Crystal	Symmetry	System	Method	Result	experiment
zinc metasilicate	R-3c	-	MACE-MPA-0 (machine-learned potential)	elastic modulus C44 24.59 GPa; νH 0.345; longitudinal wave speed cL in a polycrystal 6.089 km/s; shear sound speed (polycrystalline) 2.959 km/s; Debye temperature from elastic constants 442.1 K	-
MgZn2S3	I-4m2	-	PBE+D4	harmonic average of the effective mass of holes over crystal directions 0.449 m_e	-
ZrMoC	I4_1md	using the TiMoC cell parameters	DFT (PBEsol)	near-Fermi-level density of states (DOS, window half-width ≈ 0.2 eV) 0.523 states/eV per atom; directionally averaged bare plasma frequency 3.418 eV; in-plane Drude plasma frequency 3.805 eV; unscreened plasma frequency along c 2.470 eV; ρ0λ averaged over transport directions 16.70 10⁻¹⁶ Ω m²; resistivity–mean free path product in the basal plane 14.11 10⁻¹⁶ Ω m²	-
wurtzite CdS	P63mc	-	Stillinger-Weber (force field)	incompressibility 61 GPa	bulk modulus = 62 GPa (wurtzite, 298 K)